{"formula": "Cd2Zn3SSe4", "sg": "C2", "case": "(100) surface, 9.1 Å film", "xc": "DFT-PBEsol", "surface formation energy [J m⁻²]": 0.71}
{"formula": "eta-TiNi3", "sg": "P63/mmc, #194", "case": "(0001)-oriented surface, 10.3 Å film", "xc": "DFT (r2SCAN)", "surface formation energy [J m⁻²]": 2.38}
{"formula": "tetragonal Ni-Cu compound NiCu4", "sg": "I4/m, #87", "case": "(110)-oriented surface, 4.0 Å film", "xc": "OFR2", "remark": "doubtful: it includes the strain energy of another functional's geometry", "surface formation energy [J m⁻²]": 1.98}
{"formula": "trigonal BaLaPd2Sb2 (barium lanthanum palladium antimonide)", "sg": "P-3m1, #164", "case": "(11-20)-oriented surface, 9.1 Å film", "xc": "MS-PBEl", "remark": "doubtful: it includes the strain energy of another functional's geometry", "surface formation energy [J m⁻²]": 0.78}
{"formula": "millerite (NiS)", "sg": "R3m, #160", "case": "(11-20)-oriented surface, 4.7 Å film", "xc": "PET-OMat-S (machine-learned potential)", "surface formation energy [J m⁻²]": 0.56}
{"formula": "tetragonal TiMoN (titanium molybdenum nitride)", "sg": "I41md, #109", "case": "(110)-oriented surface, 4.4 Å film", "xc": "WC", "surface formation energy [J m⁻²]": 3.10}
{"formula": "tetragonal Pb4SnS5 (lead tin sulfide)", "sg": "I4/m, #87", "case": "(110)-oriented surface, 19.7 Å film", "xc": "r2SCAN+rVV10", "surface formation energy [J m⁻²]": 0.44}
{"formula": "cubic Ti6Ga2C (titanium gallium carbide)", "sg": "Fm-3m, #225", "case": "(111)-oriented surface, 18.7 Å film", "xc": "DFT-PBEsol", "surface formation energy [J m⁻²]": 2.05}
{"formula": "monoclinic Au3InGaSb (gold indium gallium antimonide)", "sg": "P21/m, #11", "case": "(001)-oriented surface, 8.1 Å film", "xc": "DFT (r2SCAN)", "surface formation energy [J m⁻²]": 0.57}
{"formula": "trigonal ordered In0.75Al0.25As", "sg": "P3m1, #156", "case": "(11-20)-oriented surface, 8.4 Å film", "xc": "optPBE-vdW", "remark": "doubtful: it includes the strain energy of another functional's geometry", "surface formation energy [J m⁻²]": 0.51}
{"formula": "monoclinic Rh-Co compound RhCo", "sg": "P2/m, #10", "case": "(001)-oriented surface, 18.9 Å film", "xc": "PET-OMat-S (machine-learned potential)", "surface formation energy [J m⁻²]": 1.87}
{"formula": "monoclinic Ca3Ga4Si2 (calcium gallium silicide)", "sg": "C2/m, #12", "case": "(110)-oriented surface, 7.8 Å film", "xc": "PET-MAD-S 1.6 (machine-learned potential)", "surface formation energy [J m⁻²]": 1.12}